Ni<sub>3</sub>AuSb<sub>8</sub>(0001) surface in R-3, #148, film thickness 3.6 Å / DFT-HSE06 (remark: doubtful) / N(E) within ~0.2 eV of E<sub>F</sub> 0.472 states/eV per atom
TiCoSn in P63/mmc, (11-20) surface, 8.8 Å film / r2SCAN+rVV10 / N(E) within ~0.2 eV of E<sub>F</sub> 1.004 states/eV per atom
BaCaZn(110) surface in C2/m, #12, film thickness 8.5 Å / WC / N(E) within ~0.2 eV of E<sub>F</sub> 1.088 states/eV per atom
WIr<sub>5</sub>Al<sub>4</sub> in P4/mmm, #123 / BEEF-vdW / N(E) within ~0.2 eV of E<sub>F</sub> 0.265 states/eV per atom
Zr<sub>4</sub>SnPN<sub>2</sub>(11-20) surface in P-6m2, #187, film thickness 6.7 Å / HSE12s / N(E) within ~0.2 eV of E<sub>F</sub> 0.476 states/eV per atom
WAu(110) surface in Pm-3m, #221, film thickness 18.1 Å / DFT-PBEsol / N(E) within ~0.2 eV of E<sub>F</sub> 1.036 states/eV per atom
Nb<sub>4</sub>W<sub>3</sub>, (0001) slab, around 13 Å thick, {111} surface in the parent cubic setting, substitutional V on the outermost W sites / DFT-r2SCAN / N(E) within ~0.2 eV of E<sub>F</sub> 0.712 states/eV per atom / degree of spin polarisation around E<sub>F</sub> 5.04 % / maximum site-projected spin moment 2.035 Bohr magnetons
FeBi<sub>2</sub>(101) surface in I4/mcm, #140, film thickness 6.5 Å / DFT-PBEsol / N(E) within ~0.2 eV of E<sub>F</sub> 1.023 states/eV per atom / degree of spin polarisation around E<sub>F</sub> -35.88 %
VHf<sub>2</sub>NbC<sub>4</sub> in C2/m, #12 / DFT-HSE06 / N(E) within ~0.2 eV of E<sub>F</sub> 0.309 states/eV per atom
Sc<sub>8</sub>C<sub>2</sub>O(110) surface in C2/m, #12, film thickness 11.2 Å / DFT-r2SCAN / N(E) within ~0.2 eV of E<sub>F</sub> 1.139 states/eV per atom
Ti3Rh in Cmcm / DFT-HSE06 / N(E) within ~0.2 eV of E<sub>F</sub> 0.419 states/eV per atom
Sc3Ni2Ga in P4/mmm / DFT-PBEsol / N(E) within ~0.2 eV of E<sub>F</sub> 0.662 states/eV per atom / G<sub>H</sub> 52.41 GPa / E<sub>Hill</sub> 135.1 GPa / single-crystal elastic constant C11 174.1 GPa / single-crystal elastic constant C12 70.88 GPa / single-crystal elastic constant C13 79.59 GPa